DFT results

Task: estimate the r2SCAN result for a (001)-oriented surface of Zr$_3$Zn$_4$In$_2$ (space group C2/m) (14.7 Å film).
Answer: work function 4.15 eV

Q: What does LDA give for the (10-10) surface of Sr6ZnBi2 (space group P-62m) (7.6 Å film)?
A: The work function is 1.69 eV.

Task: estimate the optB88-vdW result for a (0001)-oriented surface of MoPt$_3$Pd$_3$ (space group P6$_3$/m) (11.2 Å film).
Answer: work function 5.39 eV

Task: estimate the r2SCAN+SOC result for the (110) surface of Ag3SiTe4 (space group Pmn21) (11.3 Å film).
Answer: work function 5.21 eV